reconstructed OH-terminated amorphous InGaZnO$_{4}$ surface with 6.9 HCl/nm² added, recoil ejection of ZnCl2 from the surface, T = 0 K, supercell area 1.16 nm², one trajectory following a 2.843 eV outward normal recoil of the whole ZnCl$_{2}$ species, with its Zn atom 2.13 Å deeper than the topmost atom and 2 Zn–Cl bonds to the surface
functional: r2SCAN molecular dynamics
remark: may be off, as the trajectory didn't conserve energy well; a learned potential made the glass
maximum attractive force on the departing ZnCl$_{2}$: 1.60 eV/Å
ZnCl$_{2}$ displacement along the outward normal at peak force: 0.960 Å
outgoing polar angle θ$_{out}$ of ZnCl$_{2}$ at the point of escape: 14 °
tangential translational energy of the ZnCl$_{2}$ fragment as it breaks free of the surface: 0.02 eV
KE_rot + KE_vib of ZnCl$_{2}$ as it clears the surface: 0.30 eV
instantaneous kinetic energy of the substrate atoms as the ZnCl$_{2}$ breaks clear: 0.57 eV